1. monoclinic HfO2 in No. 14, Pd_Hf defect, most stable configuration of each charge state: DD-r²SCAN (remark: not checked against measurements) charge-state transition level (-/2-) referenced to the VBM 2.98 eV, linear pressure coefficient of ε(-1/-2) − E_VBM 11 meV/GPa, pressure dependence of the (-1/-2) level depth below EC, d(EC − ET)/dP -3 meV/GPa
2. bare Ru(0001), reaction Ru(dmpd)2 → C14H21Ru* + H* (by C-H scission; Ru(dmpd)2 = bis(2,4-dimethylpentadienyl)ruthenium), 1.01 nm² cell: RPBE//r²SCAN+rVV10 (remark: not checked against measurements) reaction energy from the separated reactants to the adsorbed products, with the surface annealed -0.18 eV
3. N_O defect in melt-quenched amorphous InGaZnO4 (quench rate: 3 K/ps), on a threefold-coordinated O site with Ga (1.84, 1.86 Å) and In (2.20 Å) neighbors in the pristine host: HISS (remark: a learned potential made the glass; not checked against measurements, and a related check on crystals missed; one site in one model) O-vacancy filling reaction energy vs. ½N2 (q_empty = 0, q_filled = -1, EF at CBM, favorable below zero) -1.36 eV, O-vacancy filling reaction energy vs. ½N2 (q_empty = +2, q_filled = -1, EF at CBM, favorable below zero) -4.12 eV
4. amorphous SiO2 with 4.1 Si-CH3 per nm², (cyclopentadienyl)tris(dimethylamido)hafnium adsorbed, 1.45 nm² cell, gas at 10 Pa: transition-state theory on rev-vdW-DF2//r²SCAN+rVV10 (remark: not checked against measurements; one patch of a glass that a learned potential made; the slab may have a lower form) log10 θ_mol,eq (fractional, non-reactive) at 250 °C -8.9
5. theta-Al2O3 in C2/m, F on O's site, in its lowest form at each charge: HSE06 (remark: not checked against measurements) algebraically smallest eigenvalue of Pij, the elastic dipole tensor, in the -1 charge state with EF at the valence-band edge (positive if the crystal expands) -0.8 eV, middle eigenvalue of the elastic dipole tensor, charge state -1, EF at the valence band maximum (positive for lattice expansion) 7.2 eV, elastic dipole tensor, max. principal value (q = -1, EF at VBM, > 0 for expansion) 18.2 eV
6. Si(100)-(2×1), with one H on each dimer atom, band of the scissor of CH2 bonded to C and Si (one mode per cell) at the reacting site after the step Si-H* + Si(nPr)(OMe)3 → Si-Si(nPr)(OMe)2* + MeOH, 1.2 nm² cell: PBEsol (remark: not checked against measurements; the product may have lower forms; rough, from few k-points) infrared intensity per cell, sum of the two in-plane polarizations 3.3 km/mol
7. Mo(110) with half a monolayer of O adsorbed at three-fold hollows in a (2×1) pattern, B atom (in BCl2; bonded to 2 Cl, and to O of the surface) of reacted BCl3 (split into BCl2 (on Mo and O) and Cl (on Mo)), coverage 0.89 × 10¹⁴ cm⁻²: PBEsol ΔSCF on r²SCAN+rVV10 geometries (remark: its lab check passed, but had no case like this; other products may be lower) B 1s BE (vs. EF, one-point calibration to experiment) 191.98 eV
8. α-Ge, (V_Ge–C_Ge) defect complex, total spin moment of 0 μB in the 0 charge state and 1 μB in the -1 charge state: DD-r²SCAN (remark: the spin is unsure; may be a broken-symmetry spin state) total mass-weighted distortion ΔQ (0/-1) 2.71 amu^½ Å, max. atomic displacement, 0/-1 0.20 Å